DFT results

According to DFT (r2SCAN), In5GaS6 (P21/m) has a minimum indium–sulfur bond distance d_min of 2.50 angstrom and a minimum gallium–sulfur bond distance d_min of 2.80 angstrom.

According to DFT (r2SCAN), Hf3Pd2Cu (P4/mmm) has a minimum hafnium–copper bond distance d_min of 2.81 angstrom and a minimum hafnium–palladium bond distance d_min of 2.85 angstrom.

At the DFT (r2SCAN) level, TaNi14Si (P4/mmm) shows a shortest Ni–Ni bond length of 2.44 angstrom, a minimum nickel–silicon bond distance d_min of 2.48 angstrom and a minimum tantalum–nickel bond distance d_min of 2.50 angstrom.

According to DFT (r2SCAN), Ca2ScPt3Ge4 (P-4m2) has a minimum platinum–germanium bond distance d_min of 2.48 angstrom, a minimum scandium–germanium bond distance d_min of 2.69 angstrom and a minimum calcium–germanium bond distance d_min of 3.19 angstrom.

At the DFT (r2SCAN) level, NiPdVSe4 (Imma) shows a minimum palladium–selenium bond distance d_min of 2.43 angstrom, a minimum nickel–selenium bond distance d_min of 2.44 angstrom and a minimum vanadium–selenium bond distance d_min of 2.50 angstrom.

According to DFT (r2SCAN), BiCdO3 (R3) has a minimum bismuth–oxygen bond distance d_min of 2.12 angstrom and a minimum cadmium–oxygen bond distance d_min of 2.22 angstrom.

At the DFT (r2SCAN) level, CeIr2Si (I41/amd) shows a minimum iridium–silicon bond distance d_min of 2.37 angstrom and a minimum cerium–iridium bond distance d_min of 3.04 angstrom.

According to DFT (r2SCAN), Ir3Zn5 (I4/mmm) has a minimum iridium–zinc bond distance d_min of 2.58 angstrom and a shortest Zn–Zn bond length of 2.62 angstrom.

According to r2SCAN+rVV10, C13H22O (P-1) has a minimum carbon–hydrogen bond distance d_min of 1.09 angstrom, a minimum carbon–oxygen bond distance d_min of 1.22 angstrom and a shortest C–C bond length of 1.44 angstrom.

At the DFT (r2SCAN) level, Zr5In3 (Fmmm) shows a minimum zirconium–indium bond distance d_min of 3.07 angstrom and a shortest Zr–Zr bond length of 3.11 angstrom.

At the DFT (r2SCAN) level, La3CoAg (C2/m) shows a minimum lanthanum–cobalt bond distance d_min of 2.57 angstrom and a shortest Ag–Ag bond length of 2.83 angstrom.

According to DFT (r2SCAN), GdSiO3(OH) (P21/c) has a minimum hydrogen–oxygen bond distance d_min of 0.97 angstrom, a minimum silicon–oxygen bond distance d_min of 1.61 angstrom and a minimum gadolinium–oxygen bond distance d_min of 2.26 angstrom.